Computed values

[LDA] YScTa2O8 (space group P2): mean distance from Y to its 8 nearest neighbours = 2.361 Å, mean distance from Sc to its 8 nearest neighbours = 2.312 Å